## HfNbC2 in P-6m2
MACE-MPA-0 (machine-learned potential) results
lowest optical phonon at the zone centre (negative if imaginary): 52.10 cm⁻¹

## half-Heusler lanthanum platinum bismuthide
DFT (LDA) results
lowest optical phonon at the zone centre (negative if imaginary): 91.24 cm⁻¹

## GaBP2 in R3m, -1.5% biaxial strain in the (0001) plane
PET-OMat-S+D3(BJ) (machine-learned potential) results
lowest optical phonon at the zone centre (negative if imaginary): 126.6 cm⁻¹

## PdAu in R-3m, +2.4% biaxial strain in the (0001) plane, other dimensions held
EAM (force field) results
lowest optical phonon at the zone centre (negative if imaginary): 63.00 cm⁻¹

## GeSn4C5 in R3m
PET-OMAD-S (machine-learned potential) results
lowest optical phonon at the zone centre (negative if imaginary): 15.89 cm⁻¹

## tantalum(IV) telluride (TaTe2), nanosheet
DFT-PBE results
lowest optical phonon at the zone centre (negative if imaginary): 104.2 cm⁻¹

## red copper oxide (Cu2O) in Pn-3m, +2.4% biaxial strain in the (111) plane
PW91 results
lowest optical phonon at the zone centre (negative if imaginary): 68.08 cm⁻¹

## MgZnAsF in P3m1, at 4 GPa
DFT-PBEsol results
lowest optical phonon at the zone centre (negative if imaginary): -119.3 cm⁻¹

## ZnSiN2 in R3m, -2.4% biaxial strain in the (0001) plane
DFT-PBEsol results
lowest optical phonon at the zone centre (negative if imaginary): 159.2 cm⁻¹

## hexagonal hafnium diboride, +1.6% uniaxial strain along [0001], other dimensions held
DFT-PBEsol results
lowest optical phonon at the zone centre (negative if imaginary): 438.0 cm⁻¹

## antifluorite Li2S in Fm-3m, +2.4% biaxial strain in the (110) plane
DFT-PBE results
lowest optical phonon at the zone centre (negative if imaginary): 279.0 cm⁻¹
mean electronic relative permittivity: 3.864

## MnIr6Ni5 in P4/mmm
PET-OMat-S (machine-learned potential) results
lowest optical phonon at the zone centre (negative if imaginary): 46.28 cm⁻¹